Simulation summary

crystal	system	theory	remark	result
HCOO adsorbed on CO-precovered Rh(211) with 9.4 CO per nm²	in-plane cell area 1.07 nm²	rev-vdW-DF2	this method missed its lab check on clean surfaces	formation energy (against H2O(g), CH4(g) and H2(g)) 1.76 eV; change in adsorption energy from the clean surface (positive if weaker) 1.07 eV
atomic H adsorbed on Mo(321) precovered with 2.7 CH2CHCH2 per nm²	1.11 nm² cell	optB88-vdW//rev-vdW-DF2	the same calculation in rev-vdW-DF2 missed its lab check on clean surfaces	formation energy (against H2(g)) -0.69 eV; change in adsorption energy from the clean surface (positive if weaker) 0.07 eV
TiBr adsorbate on the Al termination of Al3Ti(110) with an existing Al(CH3) adlayer (5.7 Al(CH3) nm⁻²)	in-plane cell area 1.4 nm²	rev-vdW-DF2	this method missed its lab check on clean surfaces; the layer rearranges into a lower form than its reference; the search may have missed a lower arrangement of the layer	formation energy (against Ti(s), HBr(g) and H2(g)) -2.30 eV
CH2 adsorbed on Ir(111) precovered with 1.9 (Cp) per nm²	1.61 nm² cell	optB88-vdW//rev-vdW-DF2	the same calculation in rev-vdW-DF2 missed its lab check on clean surfaces; an adsorbed state may be short-lived; the layer has a lower arrangement that the search missed	formation energy (against CH4(g) and H2(g)) 0.75 eV
AlH(CH3) on NiAl(110) (Al/Ni termination) precovered by 1-dimethylamino-2-propoxide at 2.4 per nm²	1.64 nm² cell, dmap: 1-dimethylamino-2-propoxide	RPBE//rev-vdW-DF2	the same calculation in rev-vdW-DF2 missed its lab check on clean surfaces; the layer has a lower arrangement that the search missed	formation energy (against Al(s) and CH4(g)) -0.63 eV
adsorbed SiCl2CH3 on Si-terminated Mo5Si3(110)	-	RPBE//rev-vdW-DF2	the same calculation in rev-vdW-DF2 missed its lab check	formation energy (against CH4(g), SiH4(g), HCl(g) and H2(g)) -1.21 eV
V_As near the Al2O3/InAs(001) interface (In-terminated InAs)	5.1 Å into the InAs from interface 1, the upper cation-terminated (001) face of InAs against Al2O3, at a site bonded to 4 In, Fermi level at the VBM of InAs, against grey As	HSE06 hybrid DFT	one site in one model; the defect moves or rebonds away from this site; not checked against measurements	formation energy (charge -3) 5.71 eV
N_O defect near the interface between amorphous Al2O3 and the amorphous InGaZn4O7 beneath it	6.4 Å into the amorphous InGaZn4O7 from interface 1, at a site bonded to 1 Ga + 1 In + 2 Zn, Fermi level at the VBM of amorphous InGaZn4O7, against N2 molecules and O2 molecules	HISS	one site in one model; includes a wider rearrangement of the stack; not converged with the cell's size; not checked against measurements	formation energy (charge +4) -2.99 eV; formation energy (charge +3) -1.34 eV
W on Si's site near the interface of pseudomorphic Si0.75Ge0.25 on Si(001)	2.0 Å into the Si from interface 1, at a site bonded to 4 Si, Fermi level at the VBM of Si0.75Ge0.25, against bcc W and Si	r2SCAN meta-GGA	one site in one model; not checked against measurements	formation energy (charge 0) 3.57 eV; formation energy (charge -1) 4.08 eV
near-interface In vacancy at HfO2 on In-terminated InAs(001)	3.5 Å into the InAs from interface 2, the lower cation-terminated (001) face of InAs against HfO2, at a site bonded to 4 As, Fermi level at the VBM of InAs, against tetragonal In	r2SCAN meta-GGA	one site in one model; the defect moves or rebonds away from this site; not checked against measurements	formation energy (charge +1) 2.30 eV
V_Ga near the SiO2/(1-100)-oriented GaN interface	4.3 Å into the GaN from interface 2, at a site bonded to 4 N, Fermi level at the VBM of GaN, against α-Ga	HSE06 hybrid DFT	one site in one model; the defect moves or rebonds away from this site; a hybrid's energy for a metal is a doubtful reference; not checked against measurements	formation energy (charge +1) 6.84 eV
(CH3)3CN* on Al-terminated Al3Ta(110) precovered with 17.2 Al*/nm²	in-plane cell area 1.4 nm²	rev-vdW-DF2	this method missed its lab check on clean surfaces	formation energy (against CH4(g), NH3(g) and H2(g)) 1.22 eV; change in adsorption energy from the clean surface (positive if weaker) -0.32 eV
TiF2 adsorbed on Al-terminated γ-TiAl(110) precovered with 17.5 Al per nm²	1.37 nm² cell	r2SCAN+rVV10//rev-vdW-DF2	the same calculation in rev-vdW-DF2 missed its lab check on clean surfaces; the slab's lower magnetic state isn't used	formation energy (against Ti(s), HF(g) and H2(g)) -3.80 eV
silicon vacancy (V_Si) near the interface of SiO2 with (110)-oriented Si0.75Ge0.25 coherently strained to silicon	8.7 Å into the Si0.75Ge0.25 from interface 1, at a site bonded to 4 Si, Fermi level at the VBM of Si0.75Ge0.25, against Si	HSE06 hybrid DFT	one site in one model; the defect moves or rebonds away from this site; a nearby site is lower; its rebonding leaves an atom further out short of a bond; not converged with the cell's size; not checked against measurements	formation energy (charge -3) 5.96 eV
H interstitial near the amorphous Al2O3/amorphous SiO2 interface	z = 4.7 Å into a-SiO2 (z = 0 at interface 1), nearest bonded atoms 1 O at q = +1 and 1 Si at q = -1, ε_F = ε_VBM of a-Al2O3, μ set by molecular H2	r2SCAN meta-GGA	one site in one model; the H stays a proton, with its electrons on the stack's own atoms; not converged with the cell's size; not checked against measurements	formation energy (charge 0) 1.69 eV
HfBr2 adsorbed on the Si-terminated HfSi(210) surface (b < c < a)	-	RPBE//rev-vdW-DF2	the same calculation in rev-vdW-DF2 missed its lab check	formation energy (against Hf(s), HBr(g) and H2(g)) -3.41 eV
SiH2CH3 adsorbed on Si-terminated C54-TiSi2(111) precovered with 17.6 Ti per nm²	1.36 nm² cell	r2SCAN+rVV10//rev-vdW-DF2	the same calculation in rev-vdW-DF2 missed its lab check on clean surfaces; may include the slab's own magnetism; the program warned about an electronic state; an adsorbed state may be short-lived	formation energy (against CH4(g), SiH4(g) and H2(g)) -1.91 eV; change in adsorption energy from the clean surface (positive if weaker) -1.61 eV
interstitial N in the Si4O5N2/Si(001) interface region	1.5 Å into the Si from interface 2, bonded to 3 Si at charge +1 and to 2 Si at charge -1, E_F at the Si VBM, vs. N2 molecules	HISS	one site in one model; includes a wider rearrangement of the stack; the defect moves or rebonds away from this site; not checked against measurements	formation energy (charge +1) -0.89 eV
atomic O adsorbed on Si-terminated MnP-type RhSi(011) (axes b < a < c) precovered with 15.2 Si per nm²	in-plane cell area 1.58 nm²	optB88-vdW//rev-vdW-DF2	the same calculation in rev-vdW-DF2 missed its lab check on clean surfaces	formation energy (against H2O(g) and H2(g)) -1.29 eV; change in adsorption energy from the clean surface (positive if weaker) -1.30 eV
V_O near the HfO2/InP(001) interface (In-terminated InP)	3.3 Å into the amorphous HfO2 from interface 1, the upper cation-terminated (001) face of InP against HfO2, at a site bonded to 4 Hf, Fermi level at the VBM of InP, against O2 molecules	HISS	one site in one model; not converged with the cell's size; a lower structure may be missing; not checked against measurements	formation energy (charge +2) -0.81 eV
O vacancy near the amorphous La2O3/amorphous SiO2 interface	a-La2O3, 3.1 Å from interface 1, 4-La-bonded site, E_F at a-La2O3 VBM, chemical potential from the O2 molecule	HISS	one site in one model; a lower structure may be missing; not checked against measurements	formation energy (charge +2) -2.84 eV
interstitial hydrogen close to the interface of o-Hf0.5Zr0.5O2(100) with amorphous Al2O3	6.5 Å into the orthorhombic Hf0.5Zr0.5O2 from interface 1, bonded to 1 O at charge +1, bonded to 1 Hf + 1 Zr at charge -1, Fermi level at the VBM of orthorhombic Hf0.5Zr0.5O2, against H2 molecules	HSE06 hybrid DFT	one site in one model; its depth differs with its charge; not checked against measurements	formation energy (charge +1) -2.81 eV; formation energy (charge -1) 5.24 eV
H* on Al/Rh-terminated RhAl(110) with 3.0 N(CH3)2* per nm²	in-plane cell area 1.01 nm²	RPBE//rev-vdW-DF2	the same calculation in rev-vdW-DF2 missed its lab check on clean surfaces	formation energy (against H2(g)) -0.35 eV; change in adsorption energy from the clean surface (positive if weaker) 0.01 eV
F on O's site in amorphous In-Ga oxide (In:Ga = 1:5)	mean over sites, Fermi level at the conduction band minimum, against ½F2 and ½O2	r2SCAN meta-GGA	a learned potential made the glass; not checked against measurements	formation energy (charge +1) -0.45 eV
In_Hf defect near the interface between amorphous HfO2 and the amorphous In3GaZn2O8 beneath it	0.7 Å inside a-HfO2 from interface #2, 8 oxygen neighbours, Fermi level at the amorphous In3GaZn2O8 VBM, relative to bulk tetragonal In and hcp Hf	r2SCAN meta-GGA	one site in one model; includes a wider rearrangement of the stack; not checked against measurements	formation energy (charge +1) 7.62 eV
Al(CH3CH(CH2)CH3)3F adsorbate on the Al-terminated ZrAl3(110) surface (D0₂₃ structure)	-	optB88-vdW//rev-vdW-DF2	the same calculation in rev-vdW-DF2 missed its lab check	formation energy (against Al(s), CH4(g), HF(g) and H2(g)) 3.80 eV
Al vacancy near the interface of SiO2 on polar Al0.25Ga0.75N surfaces	5.9 Å into the Al0.25Ga0.75N from interface 1, the metal face, (0001), of Al0.25Ga0.75N against SiO2, at a site bonded to 4 N, Fermi level at the VBM of Al0.25Ga0.75N, against fcc Al	r2SCAN meta-GGA	one site in one model; not checked against measurements	formation energy (charge -1) 9.71 eV
CH3C(CH2)CH2* on Al/Cu-terminated θ-CuAl2(101)	-	rev-vdW-DF2	this method missed its lab check; the surface itself rearranges	formation energy (against CH4(g) and H2(g)) 3.06 eV
V_Si defect near SiO2-covered Si(001) (model 3)	distance to interface 1: 2.1 Å, within Si, site coordination: 4 Si, Fermi level: Si VBM, reference phase: Si	HSE06 hybrid DFT	one site in one model; the defect moves or rebonds away from this site; includes a wider rearrangement of the stack; its rebonding leaves an atom further out short of a bond; not checked against measurements	formation energy (charge +2) 1.68 eV; formation energy (charge +1) 1.57 eV; formation energy (charge 0) 2.04 eV; formation energy (charge -1) 2.77 eV
substitutional fluorine impurity (F_O) in amorphous In-Ga-Zn-O of composition In:Ga:Zn = 2:3:1	on the oxygen site formerly bound to gallium at 1.86 Å, zinc at 2.05 Å and indium at 2.10 and 2.30 Å, Fermi energy at the conduction band edge, with respect to ½F2 and ½O2	DD-PBE0	a learned potential made the glass; not checked against measurements; one site in one model	formation energy (charge +1) -0.47 eV
N on O's site near the interface of amorphous SiO2 on amorphous InGaZnO4	5.5 Å into the amorphous SiO2 from interface 1, at a site bonded to 2 Si, Fermi level at the VBM of amorphous InGaZnO4, against N2 molecules and O2 molecules	HISS	one site in one model; not converged with the cell's size; not checked against measurements	formation energy (charge +2) 1.94 eV
O vacancy near the amorphous HfO2/amorphous Al2O3 interface	0.9 Å from interface 1 in a-HfO2, coordinated by 1 Al and 2 Hf, E_F at the a-HfO2 VBM, chemical potential referenced to O2 molecules	r2SCAN meta-GGA	one site in one model; the defect moves or rebonds away from this site; not converged with the cell's size; a lower structure may be missing; not checked against measurements	formation energy (charge +2) 0.11 eV